First-principles data

[r2SCAN] triclinic LiGa(PO4)F [P-1, No. 2]: density = 3.80 g/cm³, energy above competing phases = -5 meV/atom, cohesive energy = 5.04 eV/atom